DFT results

1. alpha-As2Se3, Er dopant on an As site, site 4e (3 × Se, mean bond length 2.42 Å): r2SCAN+rVV10 erbium Bader net charge at a total defect charge of +2 1.88 e, erbium Bader net charge at a total defect charge of 0 1.86 e